With PET-OMAD-S (machine-learned potential), we obtain for CsAuZnTe2 (space group No. 67) a formation energy from the elements of -0.53 eV atom⁻¹.

Calculations on Pb3GeO (space group No. 74) with LDA (remark: doubtful: it includes the strain energy of another functional's geometry) yield a formation energy from the elements of -0.33 eV atom⁻¹.